HfHF⁺ formation from gas-phase HfHF$_{2}$ (e⁻ + HfHF$_{2}$ → HfHF⁺ + F + 2e⁻); ωB97M-V//ωB97X-D3(BJ) (remark: not checked against measurements); 0 K thermochemical threshold energy: 14.17 eV
the gas-phase dissociative electron attachment e⁻ + Y(NH2)3 → Y(NH2)2 + NH2⁻; ωB97M-V//ωB97X-D3(BJ) (remark: not checked against measurements); 0 K thermochemical threshold energy: 3.58 eV
gas-phase dissociative attachment (e + Co(CO)(NO) → NO⁻ + Co(CO)); PBE0-D3(BJ)//ωB97X-D3(BJ) (remark: not checked against measurements); 0 K thermochemical threshold energy: 1.97 eV
gas-phase negative ion formation via e⁻ + MoCl$_{6}$ → MoCl$_{5}$⁻ + Cl; ωB97M-V//ωB97X-D3(BJ) (remark: not checked against measurements; far from the other functionals); 0 K thermochemical threshold energy: -3.47 eV
gas-phase negative ion formation via e⁻ + SF$_{4}$Cl → SF$_{4}$⁻ + Cl; B2GP-PLYP-D3(BJ)//ωB97X-D3(BJ) (remark: not checked against measurements); 0 K thermochemical threshold energy: -1.52 eV
the gas-phase ion-pair formation e⁻ + SiHClI → SiHCl⁺ + I⁻ + e⁻; PBE0-D3(BJ)//ωB97X-D3(BJ) (remark: not checked against measurements); 0 K thermochemical threshold energy: 8.18 eV
gas-phase ion-pair formation e⁻ + Ni(EtCp)H → NiH⁺ + EtCp⁻ + e⁻; ωB97M-V//ωB97X-D3(BJ) (remark: not checked against measurements); 0 K thermochemical threshold energy: 9.59 eV
the gas-phase dissociative ionization e⁻ + VCl3(SH) → VCl3 + SH⁺ + 2 e⁻; CCSD(T)//ωB97X-D3(BJ) (remark: not checked against measurements; some of this molecule's thresholds have a large triples correction); 0 K thermochemical threshold energy: 12.82 eV